Simulation summary

We ran DFT-PBEsol on NbPd₂Al₃(101) [P4/mmm, No. 123] (14.1 Å slab) and found that its surface energy is 1.96 J/m².

When Bi₂AsSe(101̄0) [R3̄m, No. 166] (10.6 Å slab) is calculated with r2SCAN+D3(BJ)+SOC (remark: doubtful: it includes the strain energy of another functional's geometry), the surface energy is 0.48 J/m².

We ran DFT-r2SCAN on Rh₃BSn(100) [I4/mcm, No. 140] (5.7 Å slab) and found that its surface energy is 1.68 J/m².

We ran DFT-HSE06 on Ta₃Nb₄(110) [I4/mmm, No. 139] (4.6 Å slab) (remark: doubtful: it includes the strain energy of another functional's geometry) and found that its surface energy is 2.41 J/m².

When the (110) surface of Y3Ru2Au [P4/mmm] (7.2 Å film) is calculated with HISS (remark: doubtful: it includes the strain energy of another functional's geometry), the surface energy is 1.65 J/m².

We ran r2SCAN+SOC on the (10-10) surface of Ti2Ru3Ga [P-3m1] (3.7 Å film) (remark: doubtful: it includes the strain energy of another functional's geometry) and found that its surface energy is 2.77 J/m².

We ran DFT-r2SCAN on Sc₂ZrCoCu₂Al₃(010) [Amm2, No. 38] (5.7 Å slab) and found that its surface energy is 1.66 J/m².

We ran SevenNet-l3i5+D3(BJ) (machine-learned potential) on Ca₂MgO₃(001) [Immm, No. 71] (19.5 Å slab) and found that its surface energy is 1.72 J/m².

When BaSrPdAl(112̄0) [R3m, No. 160] (4.4 Å slab) is calculated with HSE03 (remark: doubtful: it includes the strain energy of another functional's geometry), the surface energy is 0.51 J/m².

We ran SevenNet-l3i5 (machine-learned potential) on Sc₄Pt₂Ag(0001) [R3̄m, No. 166] (22.2 Å slab) and found that its surface energy is 0.85 J/m².

When Pb₃Sn₂S₄Se(100) [I4mm, No. 107] (4.2 Å slab) is calculated with PET-OMat-S (machine-learned potential), the surface energy is 0.14 J/m².

When BaAl₂S₄(100) [I422, No. 97] (7.7 Å slab) is calculated with BEEF-vdW (remark: doubtful: it includes the strain energy of another functional's geometry), the surface energy is 0.28 J/m².